DFT results

With GGA-PBEsol, we obtain for a neutral gallium monovacancy (12-fold site) in IrGa2 (P-62m) (Ga-rich environment, 27 atoms per supercell) an E_f of 1.35 eV.
With r²SCAN, we obtain for iron on the copper site in L12 Au3Cu (1/8 substitution) a substitutional energy of 0.66 eV.
With GGA-PBEsol, we obtain for the (11-20) facet of CoPt2Cu (R3m) (8.0 Å thick) a surface energy per unit area of 2.30 J/m2.
Calculations on a neutral Co-on-Si antisite in CoTi2Si2 (P4/mbm) (30-atom cell) with r2SCAN+rVV10 yield an average DOS within approximately ±0.4 eV of the Fermi level of 0.556 states/eV per atom.
Calculations on phosphorus on the oxygen site in Eu2OI2 (Ibam) (1/6 substitution) with GGA-PBEsol yield a substitutional energy of 4.62 eV.
Calculations on Mo substituting for Cr (site 2 of 4) in Ta3Cr8Ga (P3m1) (1 in 24) with optB88-vdW (remark: doubtful: it includes the strain energy of another functional's geometry) yield a substitutional energy of 0.36 eV.
With GGA-PBEsol, we obtain for Pd3PtSe8 (R-3) a compression modulus of 95 GPa.
Calculations on a neutral sulfur monovacancy (site 3 of 3) in WSn3S5Se3 (Cm) (24-atom supercell, elemental reference states) with PET-OMat-S (machine-learned potential) yield an E_f of -0.10 eV.